Calculated properties

gas-phase dissociative electron attachment e⁻ + SeCl(NEt2) → Se(NEt2) + Cl⁻ / r2SCAN-D4//ωB97X-D3(BJ) (remark: not checked against measurements) / thermochemical threshold at 0 K -1.01 eV